{"formula": "chromium(II) oxide (CrO)", "sg": "P42/mmc", "case": "biaxial ε_∥ = -2.4%, (001) plane", "xc": "HSE", "theoretical band gap [eV]": 3.04}
{"formula": "α-lithium nitride", "case": "biaxial ε_∥ = -2%, (0001) plane", "xc": "GW (G₀W₀@PBE)", "theoretical band gap [eV]": 1.79, "experimental value": "unstrained Li3N (P6/mmm): band gap 2.2 eV (300 K)"}
{"formula": "C4H8N2S2", "sg": "C2/c", "xc": "PBEsol+D3(BJ)", "theoretical band gap [eV]": 3.44}
{"formula": "Zr2Pt2Se5Te3", "sg": "P3m1", "xc": "r2SCAN+D3(BJ)", "theoretical band gap [eV]": 0.00}